First-principles data

According to HSE06 on r2SCAN geometries, a Zn atom (bonded to 4 O; 3.92 Å from the defect) at an O vacancy holding one H (charge +1; as H on metal; the missing O was bonded to 1 In and 2 Ga; nearest metals In at 2.0 Å, Ga at 2.7 Å, Ga at 2.9 Å, Zn at 3.2 Å and Zn at 3.3 Å) in low-density amorphous InGaZnO4 (4.75 g/cm³) (remark: such values missed their lab check; a learned potential made the glass; includes a lasting rearrangement of the glass) has a ⁶⁷Zn NQCC (C_Q) of 25.4 MHz.